DD-RSH-CAM gives a Mo substitutional on As in monoclinic arsenic triselenide (site 4e (3 × Se, mean bond length 2.43 Å)) a Mo–Se nearest-neighbour bond length for charge +2 of 2.27 Å, a displacement of Mo from the lattice site in charge state +2 of 0.85 Å, a Mo–Se nearest-neighbour bond length for charge +1 of 2.38 Å, a displacement of Mo from the lattice site in charge state +1 of 0.46 Å, a Mo–Se nearest-neighbour bond length for charge 0 of 2.47 Å and a displacement of Mo from the lattice site in charge state 0 of 0.50 Å.